Calculated properties

| Formula | Space group | Case | Functional | Remark | ΔEf [eV per atom] | expt. |
|---|---|---|---|---|---|---|
| PbHgTe2 | C2/m, monoclinic | C2/m order | r²SCAN | - | -0.25 | - |
| PbLa2O4 | Cmcm, orthorhombic | - | r²SCAN | - | -2.90 | - |
| HfW2Se8 | P-3m1, trigonal | - | rev-vdW-DF2 | - | -0.20 | - |
| C34H54S2 | P-1, triclinic | - | rVV10 | - | -0.19 | - |
| ZrNbCAs | P3m1, trigonal | - | GGA-PBEsol | - | -0.93 | - |
| Y6ScBN8 | P2/m, monoclinic | - | optB88-vdW | doubtful: it includes the strain energy of another functional's geometry | -1.68 | - |
| ordered YAs0.5Sb0.5 | P4/mmm, tetragonal | - | MS-B86bl | - | -1.37 | - |
| AgTmS2 | R-3m, rhombohedral | - | PET-OMat-S (machine-learned potential) | - | -1.29 | - |
| IrNi3Cu3Al | R3m, rhombohedral | - | SOGGA | doubtful: it includes the strain energy of another functional's geometry | -0.06 | - |
| ordered InAs0.5Sb0.5 | R3m, rhombohedral | - | DFT-LDA | - | -0.14 | - |
| Ba4Ga3Pb | Pmm2, orthorhombic | - | MS-B86bl | doubtful: it includes the strain energy of another functional's geometry | -0.44 | - |
| Sn7Ge4C | P3m1, trigonal | - | DFT-LDA | doubtful: it includes the strain energy of another functional's geometry | 0.41 | - |
| chalcopyrite AgGaS2 | I-42d | - | PET-OMat-S+D3(BJ) (machine-learned potential) | - | -0.58 | formation enthalpy = -302.8 kJ/mol (298 K, EMF) |
| Lu3Al7 | Cmmm, orthorhombic | - | r2SCAN+SOC | - | -0.31 | - |
| ZrFeCo4 | F-43m | - | SevenNet-0 (machine-learned potential) | - | -0.15 | - |
| ordered Mo3Sn0.5Si0.5 | P4/mmm, tetragonal | - | HSE | - | 0.13 | - |